A substitutional Ir impurity in cubic diamond (C) (charge state -1) was studied in PBEsol (remark: from a small supercell, whose images affect the defect strongly), where its minimum iridium–carbon separation r_min equals 1.82 Å and its Ir–C distance (2nd to 4th nearest C atoms) equals 1.86 Å.